DFT results

- bismuth scandium selenide (BiSc7Se12) [C2/m]: r²SCAN bulk modulus 48 GPa
- Sc2Cu2Ge4O13 [P21/m]: Boltzmann equation in r2SCAN+U wave-like tunneling fraction of the lattice thermal conductivity at 300 K from the Boltzmann transport equation with r2SCAN+U 18.94 %, mean fractional linewidth ⟨Γ/ω⟩ at T = 300 K from the r2SCAN+U phonon Boltzmann equation 2.29 %